## WSi2 (I4/mmm, No. 139), C11b phase, under uniaxial compressive stress along [110]
r2SCAN results
lowest phonon frequency (over a small supercell's wavevectors without the translations, negative if imaginary, at 10% compressive strain): 3.53 THz
lowest phonon frequency (over a small supercell's wavevectors without the translations, negative if imaginary, at 14% compressive strain): 0.51 THz